First-principles data

Formula; Symmetry; Case; Theory; Remark; Energy of the pair relative to the two isolated defects [eV]
In4Sr2O7N; No. 28; middle dopant pair; DFT (r2SCAN); doubtful: a label or description may not fit the structure that was computed; 0.086
In3TiGa5Sb9; Cc; far pair; r2SCAN+D3(BJ); doubtful: it includes the strain energy of another functional's geometry; 0.012
yttrium cadmium selenide YCd7Se8; No. 123; far configuration; DFT (r2SCAN); doubtful; 0.815
Sc6YSe7S; No. 25; far configuration; DFT (LDA); doubtful: it includes the strain energy of another functional's geometry; 0.261
Be2Cd5GaSe8; P1; close pair; PET-MAD-S 1.6 (machine-learned potential); -; 0.666
Ga9Al16Pb2P18As9; Cm; far pair; PET-OMat-S (machine-learned potential); doubtful: the cell, or its vacuum, may be too small for this result; 0.147
scandium silver oxide ScAg5O9; No. 1; two solute atoms near each other; DFT (r2SCAN); -; -0.211
Cd4GaP7; P1; far pair; PET-OMAD-S (machine-learned potential); -; -0.158